Calculated properties

compound; symmetry; system; expt.; functional; remark; result
Hf2Co12Si7; P-6, no. 174; neutral vacancy on the hafnium sublattice (VHf) (18-fold site), 42-atom cell, from the pure elements; -; r2SCAN+rVV10; doubtful: it includes the strain energy of another functional's geometry; defect formation energy 4.3 eV
Y3Sc2InN6; C2/m; (100) surface, 10.0 Å film; -; r2SCAN+D3(BJ); -; surface energy 2.8 J/m2
ordered In0.5Ga0.25Al0.25P0.5As0.5; C2, no. 5; -; -; HSE06 hybrid DFT; -; volume 24 Å³/atom
BaMnGa3; P4/mmm; Al substituting for Ga, 1 in 18; -; r2SCAN meta-GGA; -; "net spin moment of the cell 0.000 μB; largest spin moment on one atom 2.639 μB"
MgNiN; P4/mmm, no. 123; -; -; PBEsol+SOC; -; "density of states within about 0.2 eV of the Fermi level 0.607 states/eV per atom; largest spin moment on one atom 0.246 μB; largest orbital moment on one atom, in size 0.020 μB"
LiTlSe2; I-42d, no. 122; -; -; HSE06 hybrid DFT; -; "calculated widest gap near the Fermi level 1.652 eV; calculated gap between filled and empty levels 1.652 eV"
NbSnS2Se2; P-3m1, no. 164; antimony substitutional on tin (SbSn), 1 in 4; -; optB88-vdW; -; density of states within about 0.4 eV of the Fermi level 0.390 states/eV per atom
Nb5Ru3; P4/mmm, no. 123; (1 1 0) slab, 9.0 Å film; -; r2SCAN meta-GGA; -; density of states within about 0.2 eV of the Fermi level 0.874 states/eV per atom
Ni7GaP2; I4/mmm; -; -; HSE06 hybrid DFT; doubtful: it includes the strain energy of another functional's geometry; energy of formation -0.5 eV/atom
Ta2Rh2In; -; thin film exposing the (001) face, about 8 Å thick (on the ordered crystal's own axes); -; HSE06 hybrid DFT; -; work function 4.7 eV
Mg3In2Ga; Cmmm, no. 65; (0 1 0) slab, 6.8 Å film; -; HSEsol; -; calculated band gap 0.0 eV
TiFeSi; Pnma, no. 62; (0 1 0) slab, 9.7 Å film; -; DFT (PBEsol); -; "mean distance to the nearest neighbour 2.335 Å; distance between the film's outermost nuclei 8.004 Å; shortest distance between two atoms 2.203 Å"
Cs4BeP2; R-3m, no. 166; (10-10) slab, 5.2 Å film; -; HISS+SOC; -; calculated band gap 0.4 eV
Mg5GaSn; P4/mmm, no. 123; -; -; r2SCAN meta-GGA; -; "lattice constant a 4.634 Å; lattice constant c 7.181 Å"
MgLaSi2; I4_1/amd, no. 141; (1 1 0) slab, 6.0 Å film; -; r2SCAN meta-GGA; -; density of states within about 0.2 eV of the Fermi level 0.494 states/eV per atom
CoPt; R3m, no. 160; -; CoPt (CuAuI type, P4/mmm): ordered moment 1.6 μB (for Co, atomically ordered); r2SCAN meta-GGA; -; "density of states within about 0.4 eV of the Fermi level 0.954 states/eV per atom; spin polarisation near the Fermi level -52.47 %; largest spin moment on one atom 2.093 μB"